A substitutional beryllium dopant in Si (charge -1, spin 1/2, about C3v symmetry, nucleus: Si with 1 Be at 2.20 Å and 3 Si at 2.35 to 2.37 Å, 3.65 Å from the atom with the most spin, mean of 3 alike) was studied in DD-PBE0 on HSE06 geometries (remark: probably depends on the cell's size; the isotropic part lacks core polarization), where its ²⁹Si isotropic hyperfine coupling constant equals -4.24 MHz and its anisotropic part b of the silicon-29 hyperfine interaction (where A∥ = a + 2b) equals -2.91 MHz.
The complex formed by a vacancy on the carbon sublattice and a vacancy on the carbon sublattice in 4H-CSi (4H polytype, charge -1, spin 1/2, on the quasi-cubic site of C and the quasi-cubic site of C, about C1 symmetry, nucleus: Si with 4 C at 1.88 to 1.89 Å, 3.05 Å from the atom with the most spin) was studied in DD-PBE0 on HSE06 geometries (remark: the isotropic part lacks core polarization), where its ²⁹Si isotropic hyperfine coupling constant equals -26.2 MHz and its anisotropic part b of the silicon-29 hyperfine interaction (where A∥ = a + 2b) equals -2.27 MHz.
Within r²SCAN on HSE06 geometries, the complex formed by boron at the silicon position and phosphorus at the silicon position in β-N4Si3 (space group P6_3/m) (charge -1, spin 1/2, about C1 symmetry, nucleus: Si with 4 N at 1.73 to 1.74 Å, 4.89 Å from the atom with the most spin) (remark: this charge is never the stable one; the isotropic part lacks core polarization) is found to have a ²⁹Si isotropic hyperfine coupling constant of -36.0 MHz and an anisotropic part b of the silicon-29 hyperfine interaction (where A∥ = a + 2b) of -1.90 MHz.
Within r²SCAN on HSE06 geometries, an iron interstitial in α-quartz O2Si (space group P3_221) (charge +1, spin 3/2, about C2 symmetry, nucleus: Si with 4 O at 1.60 to 1.65 Å, 3.25 Å from the atom with the most spin, mean of 2 alike) (remark: the isotropic part lacks core polarization) is found to have a ²⁹Si isotropic hyperfine coupling constant of -0.48 MHz and an anisotropic part b of the silicon-29 hyperfine interaction (where A∥ = a + 2b) of -0.43 MHz.